Calculated properties

DFT (PBEsol) gives tetragonal LaCuSnSb [P4/nmm] a calculated band gap of 0.00 eV.

DFT (r2SCAN) gives La4Ni2ZnSn [I4/mcm] a calculated band gap of 0.00 eV.

hybrid DFT (HSE06) predicts that TlSnF7 [P21] has a calculated band gap of 4.18 eV.

As measured, TlInSe2 (I4/mcm) has a band gap of 1.2 eV (indirect). GW (G0W0@r2SCAN) predicts that TlSe-type TlInSe2 (start: r²SCAN) has a calculated band gap of 1.55 eV.

DD-r2SCANH with spin-orbit coupling gives tetragonal ordered Ge0.5Si0.5O2 [I41md] a calculated band gap of 6.85 eV.

hybrid DFT (HSE06) predicts that monoclinic Cd3O2Cl2 [P21/c] has a calculated band gap of 2.59 eV.

hybrid DFT (HSE06) predicts that tetragonal TlAlF6 [P42/m] has a calculated band gap of 4.33 eV.

In experiments on NaTaO3 (perovskite, Pnma), the band gap is 4.0 eV (powder, solid-state synthesis at 850 °C). hybrid DFT (HSE06) gives NaTaO3 [R-3] a calculated band gap of 6.34 eV.

rev-vdW-DF2 predicts that rhombohedral Zr2BI2 [R-3m] has a calculated band gap of 0.00 eV.

r2SCAN+rVV10 gives monoclinic Cu2Al2SeS3 [C2] a calculated band gap of 2.02 eV.

hybrid DFT (HSE06) gives ScNiAs [Pnma] a calculated band gap of 0.00 eV.

HSE06+D3 gives orthorhombic NaHgCl3 [Pnma] a calculated band gap of 4.03 eV.